DFT results

An interstitial H atom (H$_\text{i}$) in AgCuAl$_2$Se$_4$ in I-42m, No. 121 was studied in r2SCAN with HSE06 band edges, where its transition level above valence band (+1/-1) equals 0.83 eV and its transition level below conduction band (+1/-1) equals 0.91 eV.
Within r2SCAN, a (10-2)-oriented surface of Y$_4$Zr$_3$O$_{12}$ in P1, No. 1 (2 O termination above 4 O, from the bulk band edges) is found to have an ionization energy of 6.60 eV.
rutile titanium dioxide was studied in r2SCAN, where its energy above hull equals 14 meV/atom, its cohesive energy equals 6.77 eV/atom and its density equals 4.25 g/cm³. As measured, it has a cohesive energy of 6.6 eV per atom (rutile) and a density of 4.25 g/cm³ (rutile).
O on Cl's site in ThCl4 in I41/amd (in the growth that favours it most) was studied in r2SCAN+rVV10 with HSE06 band edges, where its formation energy with Fermi level in mid gap equals 0.60 eV.